First-principles data

DFT-LDA run on monoclinic Nb1 Pt2 S8 Sn1 (C2/m), neutral vacancy on the S sublattice (site 3 of 4), 24-atom simulation cell, with respect to the elemental phases (remark: doubtful: it includes the strain energy of another functional's geometry) finished: defect formation energy = 2.46 eV
HSE run on trigonal Al5 In1 N3 P3 (P3m1), Si substituting for N (site 1 of 3), substituted fraction x = 1/12 finished: substitutional energy = 3.99 eV
GGA-PBEsol run on monoclinic Al1 Ga3 In3 Sb7 (Cm), neutral interstitial In, 42-atom simulation cell, with respect to the elemental phases (remark: doubtful) finished: defect formation energy = 1.31 eV
GGA-PBEsol run on orthorhombic Ca1 Ir1 Mg4 (Pmma), Mn substituting for Ir, substituted fraction x = 1/4 finished: electronic DOS in a window of about ±0.4 eV centered on the Fermi energy = 0.578 states/eV per atom, spin polarization near the Fermi level = -10.17 %, total spin moment ms of the cell = 2.981 Bohr magnetons, highest spin moment of any atom = 3.387 Bohr magnetons
r²SCAN run on monoclinic Rb2 Se2 Te1 (Cc), neutral vacancy on the Rb sublattice (7-fold site), 30-atom supercell (remark: doubtful: the moment doesn't fit the electron count, so bands are partly filled on this k-mesh) finished: total spin moment ms of the cell = 0.825 Bohr magnetons, highest spin moment of any atom = 0.092 Bohr magnetons
r²SCAN+D3(BJ)-ATM run on trigonal Pd2 Se6 Te1 (P-31m) finished: calculated band gap = 0.00 eV
r²SCAN run on tetragonal Cd1 Na2 Se4 Si1 (I-42m) finished: E_f = -0.93 eV per atom
r²SCAN run on tetragonal As4 Pd3 Sr2 Ti1 (P-4m2) finished: a = 4.361 Å, c-axis length = 10.64 Å
TM run on tetragonal Al1 In1 Zr2 (I-4m2), Ti substituting for Zr (site 1 of 2), substituted fraction x = 1/18 (remark: doubtful: it includes the strain energy of another functional's geometry) finished: substitutional energy = 0.28 eV
rSCAN run on tetragonal Ag1 Sb5 Sn4 (I4/mmm), neutral Sn antisite on the Ag site, 50-atom supercell finished: electronic DOS in a window of about ±0.4 eV centered on the Fermi energy = 0.436 states/eV per atom
MACE-MPA-0 (machine-learned potential) run on orthorhombic Al3 As2 In2 P3 (Imm2) finished: lowest zone-centre optic mode frequency (negative when imaginary) = 54.17 cm⁻¹
HSE run on orthorhombic P3 Tc1 (Pnma) (remark: doubtful: it includes the strain energy of another functional's geometry) finished: E_f = -0.61 eV per atom